Compound; System; Theory; Remark; Shortest bond length O-Ti [Å]; Longest bond length O-Ti [Å]; Bond length O-Si (to the adsorbate) [Å]
anatase TiO2(001) hydroxylated to 4.7 terminal OH groups/nm²; "surface O atom (bonded to 2 Ti, and to Si of the adsorbate; 0.7 Å below the adsorbate-free surface's top heavy atom) beside intact adsorbed SiHCl3, adsorbed at a surface density of 0.78 × 10¹⁴ per cm²"; r²SCAN+rVV10; the real surface's full reconstruction is left out; 2.05; 2.14; 1.65